Simulation summary

Formula, System, Method, Remark, ¹⁷O NMR quadrupolar coupling parameter C_Q [MHz]
amorphous phase of InGaZnO4 (3 K/ps quench), "O atom (bonded to 2 In and 1 Ga at 1.82 to 2.16 Å) (the higher in coupling of 2 such), defect-free quenched configuration #2", r2SCAN with semicore states, such values missed their lab check; a learned potential made the glass, 5.30